Computed values

crystal  system  method  remark  ¹⁷O NMR quadrupolar coupling parameter C_Q [MHz]
amorphous indium zinc oxide with an atomic In:Zn ratio of 5:1  O atom (bonded to 3 In and 1 Zn; 2.42 Å from the defect) at an O vacancy holding two H (charge +2; as one H on metal and a hydroxyl; the missing O was bonded to 3 In; nearest metals In at 1.9 Å, In at 2.2 Å, In at 2.7 Å, In at 3.1 Å and In at 3.3 Å)  HSE06 on r2SCAN geometries  such values missed their lab check; a learned potential made the glass  3.53
amorphous indium zinc oxide with an atomic In:Zn ratio of 1:3  O atom (bonded to 1 In and 3 Zn at 1.91 to 2.13 Å), quenched structure 6, no defects  LAK on r2SCAN geometries  such values missed their lab check; a learned potential made the glass  1.61
amorphous In-Zn oxide (In:Zn = 2:1)  O atom (bonded to 2 In and 2 Zn; 3.17 Å from the defect) at interstitial H (charge -1; as a hydroxyl; nearest metals Zn at 2.4 Å, Zn at 2.5 Å, In at 2.7 Å, In at 2.8 Å and In at 3.0 Å)  HSE06 on r2SCAN geometries  such values missed their lab check; a learned potential made the glass; metals trap two of the electrons, and in HSE06 such forms are almost never as stable as charge +1; includes a lasting rearrangement of the glass  2.35
amorphous In-Ga-Zn oxide (In:Ga:Zn = 5:1:6)  O atom (bonded to 2 In, 1 Ga and 1 Zn; to 1 In, 1 Ga and 1 Zn without the defect; 3.62 Å from the defect) at interstitial H (charge -1; as a hydroxyl; nearest metals In at 2.6 Å, In at 2.6 Å, In at 2.6 Å, Ga at 2.7 Å and Zn at 2.9 Å)  LAK on r2SCAN geometries  such values missed their lab check; a learned potential made the glass; it may ionize in a larger cell; metals trap two of the electrons, and in HSE06 such forms are almost never as stable as charge +1; includes a lasting rearrangement of the glass  1.39